When orthorhombic iron disilicide (temperature: 600, doping: 19) is calculated with r²SCAN's bands with HSE06's correction to the gap (with spin-orbit coupling), the computed band gap (+) or band overlap (−) with spin–orbit coupling is 1.60 eV.

When hexagonal Co1 Te2 Tm6 in P-62m is calculated with r²SCAN, the formation energy is -0.71 eV atom⁻¹.

We ran r²SCAN on the (100) surface of CsCl-type LiHg in Pm-3m and found that its γ_surf is 0.64 J m-2.

When monoclinic Ga2S3 in Cc is calculated with r²SCAN, the net spin moment is 0.00 μB/atom.

We ran Meep, on r²SCAN with the gap of HSE06 on orthorhombic B2 C6 Ca1 in Fmm2 and found that its extinction ratio of the wire-grid polariser at a wavelength of 248 nm is 8.1 dB and its TM transmittance of the wire-grid polarizer at 248 nm is 48 %.

When trigonal B2 O6 Pb2 Sr1 in P-3 is calculated with r²SCAN+rVV10, the V/N is 16.9 A^3/atom.

When orthorhombic Co1 Tb6 Te2 in Pmc2₁ is calculated with r²SCAN+rVV10 (remark: 4f moments left out), the net spin moment is 0.00 μB/atom.

When Cd5Al2Te8 in I-4m2 is calculated with HSE06, the computed minimum direct energy gap is 1.98 eV.

When hexagonal ordered Mn₅Ge₁.₅Si₁.₅ in P-62m is calculated with r²SCAN, the net spin moment is 1.82 μB/atom.

When Ho2Pt in Pnma is calculated with anisotropic Eliashberg theory in r²SCAN, the anisotropic Eliashberg Tc (r2SCAN) is 0.6 K.

When orthorhombic Cl1 La1 Te1 in Pnma is calculated with HSE06+D3, the V/N is 27.0 A^3/atom.

We ran MPB, on r²SCAN+rVV10 with the gap of HSE06 on cubic ordered ZnSe₀.₂₅S₀.₇₅ in P-43m and found that its min. wavelength for anomalous dispersion (negative β2) in a waveguide is 675 nm.

We ran HSE06 on orthorhombic Ca1 O3 Sn2 in Pnma and found that its computed minimum direct energy gap is 2.18 eV.

We ran HSE06 with spin-orbit coupling on rhombohedral Ge3 Pb1 Te4 in R3m and found that its SOC-included electronic gap at the HSE06 level is 0.12 eV.

We ran r²SCAN on stannite-type CZSiS and found that its r2SCAN-BTE phonon thermal conductivity at 300 K, maximised over all directions is 8.04 W/m-K.

We ran r²SCAN+rVV10 on the (201) surface of PtInGe in P4/nmm and found that its work function is 4.48 eV.

When rhombohedral Ge3 Mg1 Ni1 O8 in R-3m (temperature: 300, mass of: Ge, mass: 58.7) is calculated with Boltzmann equation in PET-OMat, on a structure that the potential relaxed and DFT didn't, with Ge's mass set to 58.7, the κC/(κP + κC) at T = 300 K (MLIP-based phonon BTE, mass substitution on one element) is 6.00 %, the four-phonon scattering fraction for heat-carrying phonons at 300 K (BTE, MLIP, one element's mass changed) is 3.0 %, the κ-weighted median phonon MFP at 300 K with mass substitution on one element (Boltzmann transport, ML force field) is 35.7 nm, the κ_lat(300 K) along the a axis from the BTE with MLIP force constants and mass substitution on one element is 13.75 W/m-K, the κL along b at 300 K (BTE, MLIP, one element's mass modified) is 13.75 W/m-K and the lattice thermal conductivity along the c axis at 300 K (BTE, machine-learning potential) with the atomic mass of one element changed is 4.62 W/m-K.

We ran r²SCAN on tetragonal Co9 Eu1 Si2 in I4₁/amd and found that its computed VBM–CBM gap is 0.00 eV.

When hexagonal Ca6 In1 Zn2 in P-62m is calculated with r²SCAN+rVV10, for the best-conducting or the mean polarisation (remark: above a zero of ε1 at 3.06 eV that is too damped to count), the energy of the first plasmon for the polarisation of highest conductivity or averaged over polarisations is 10.42 eV.

We ran HSEsol on In4SnTe8 in R3m and found that its mass per unit volume is 6.21 g/cm3 and its ΔE vs. competing phases is 77 meV atom⁻¹.

We ran r²SCAN+rVV10, from the optical spectrum on monoclinic Ge1 Sc6 Te5 in C2/m and found that its plasma frequency of the conduction electrons is 3.07 eV.

When trigonal Na6 O1 Te2 in P-3m1 is calculated with DD-r²SCANH with spin-orbit coupling, the computed VBM–CBM gap is 3.07 eV.

We ran r²SCAN on orthorhombic Pt1 Y3 in Pnma and found that its site magnetic moment (max.) is 0.06 μB, its volume magnetization μ0M is 0.06 T, its absolute DOS spin polarization at EF is 15 % and its energy change from FM to the most stable non-FM ordering is 8 meV per magnetic atom.

When Hg2ZnS3 in Cmc21 is calculated with HSEsol, the formation energy is -0.50 eV atom⁻¹.

When orthorhombic In1 Mg2 N4 P1 in Pmn2₁ (temperature: 300, mass of: In, mass: 24.3) is calculated with Boltzmann equation in r²SCAN, with In's mass set to 24.3, the directionally averaged κL at 300 K from the r2SCAN phonon BTE with one element's mass altered is 46.44 W/m-K, the r2SCAN Boltzmann-transport lattice thermal conductivity κl along the best-conducting direction at 300 K after mass substitution on one element is 53.53 W/m-K, the lattice thermal conductivity along the least conductive direction at 300 K (BTE, r2SCAN, one element's atomic mass modified) is 36.84 W/m-K, the κL,max/κL,min at 300 K (r²SCAN, BTE, mass of one element modified) is 1.45, the isotopically pure average lattice thermal conductivity at 300 K (r2SCAN, BTE, one element's mass changed) is 48.12 W/m-K and the average frequency-normalised phonon broadening at 300 K from Boltzmann transport in r2SCAN with a modified mass for one element is 0.49 %.

We ran HSE06 on orthorhombic KGaO₂ (potassium metagallate) in Ima2 and found that its computed minimum direct energy gap is 4.67 eV.

We ran HSE06, without spin-orbit coupling on rhombohedral CuAlS₂ (copper aluminum sulfide) in R-3m and found that its computed bandgap of the photodiode absorber is 2.55 eV.

When the (102) surface of tetragonal La1 O1 P1 Zn1 in P4/nmm is calculated with r²SCAN, the γ_surf is 0.71 J m-2.

When triclinic Ge1 Hg3 O4 in P1 is calculated with QSGW with the vertex, the quasiparticle band gap from QSGW including vertex corrections is 3.39 eV and the lowest direct QP bandgap (QSGW incl. vertex correction) is 3.98 eV.

When orthorhombic Se5 Zr1 in Cmcm is calculated with r²SCAN, with independent particles, the film extinction coefficient at 365 nm is 1.09 and the film n at 365 nm is 2.39.

When orthorhombic B4 Mo3 Ti3 in Amm2 is calculated with r²SCAN, the shear modulus G is 194 GPa and the Young modulus is 463 GPa.

When orthorhombic chromium orthovanadate in Cmcm is calculated with r²SCAN, the site magnetic moment (max.) is 2.34 μB, the volume magnetization μ0M is 0.00 T and the energy change from FM to the most stable non-FM ordering is -16 meV per magnetic atom. In experiments on CrVO4 (Cmcm), the ordered moment is 2.1 μB (CrVO4 type, for Cr, neutron diffraction).